Simulation summary

Compound; Symmetry; Case; Method; Remark; on-site force constant of O along the softest direction [eV/Å²]; on-site force constant of O along the intermediate principal axis [eV/Å²]; on-site spring constant k_max of oxygen in the direction of greatest stiffness [eV/Å²]
wurtzite AlN; P63mc; O on N's site, charge -1, O relaxed off the site; HSE06 hybrid DFT; -; 6.6; 18.5; 29.1
AlSb; F-43m; O on Sb's site, charge -1, O relaxed off the site; HSE06 hybrid DFT; -; 4.3; 9.1; 14.0
Si; -; substitutional O (OSi), charge state -1, 1 unpaired electron, off-center O, resembling a vacancy-interstitial pair; DFT (PBEsol); "from a small supercell, whose images affect the defect strongly; rough, as an atom is too loosely held to be harmonic; sensitive to a small gap between the defect's levels"; 1.6; 4.1; 34.8
indium phosphide (InP); -; O dopant on a P site (OP), charge-neutral, 1 unpaired spin; DFT (PBEsol); -; 4.9; 4.9; 5.2